First-principles data

r²SCAN on HSE06 geometries predicts that the O_i–O_i complex in bixbyite yttria (spin-1/2 center with charge +1 and roughly C1 symmetry) has a total net spin on oxygen atoms of 1.01 electrons and a total net spin on yttrium atoms of -0.01 electrons.
r²SCAN on HSE06 geometries predicts that the Sc_Zr defect in monoclinic zirconium dioxide (net charge +1, spin quantum number 1, approx. C1 local symmetry) (remark: a lower, rearranged state exists) has a total net spin on oxygen atoms of 2.09 electrons, a total net spin on scandium atoms of -0.02 electrons and a total net spin on zirconium atoms of -0.07 electrons.
PBEsol on HSE06 geometries predicts that S on O's site next to a vacancy of Zn in wurtzite ZnO (space group P63mc) (charge -1, spin 1/2, about Cs symmetry) (remark: this charge is never the stable one) has a total net spin on oxygen atoms of 0.51 electrons, a total net spin on sulfur atoms of 0.37 electrons and a total net spin on zinc atoms of 0.13 electrons.
HSE06 gives Pt on Sn's site in rutile SnO2 (space group P42/mnm) (charge +1, spin 1/2, about D2h symmetry) a total net spin on oxygen atoms of 0.56 electrons, a total net spin on platinum atoms of 0.45 electrons and a total net spin on tin atoms of -0.01 electrons.
r²SCAN on HSE06 geometries gives Ru on Ti's site in tetragonal SrTiO3 (space group I4/mcm) (charge +2, spin 1, about C1 symmetry) (remark: some of the distortion may be the host's own) a total net spin on oxygen atoms of 0.71 electrons, a total net spin on ruthenium atoms of 1.25 electrons, a total net spin on strontium atoms of 0.02 electrons and a total net spin on titanium atoms of 0.02 electrons.